Calculated properties

Crystal & Symmetry & Case & Theory & Result \\
\hline
Lu2SeS2 & Pbcn & - & hybrid DFT (HSE06) & computed least direct gap 2.80 eV; computed band gap with spin-orbit coupling 2.60 eV \\
InAl3Sb3As & Pmc21 & - & hybrid DFT (HSE06) & computed least direct gap 1.06 eV \\
Ba2BiRuO6 & P63/mmc & - & DFT (r2SCAN) & net magnetic moment 0.00 μB per atom \\
LaBN2 & P-1 & - & DD-RSH-CAM with spin-orbit coupling & computed band gap 3.62 eV \\
KCa2Au4 & I4/mmm & - & DFT (r2SCAN) & shear modulus 17 GPa; Young's modulus 44 GPa \\
Nb2O5 & C2/c & - & the study of doping limits (r2SCAN, against HSE06's band edges) & p-type doping limit above the valence-band top 1.77 eV \\
Rb2CaSnO4 & Pbcm & (001) surface & band alignment in G0W0 (on r2SCAN's bands) & ionisation energy by G0W0 at the most stable face 2.84 eV; electron affinity by G0W0 -2.21 eV \\
LaIrIn & Pnma & (210) face & DFT (r2SCAN) & adsorption energy of whole CH4 in r2SCAN -0.20 eV \\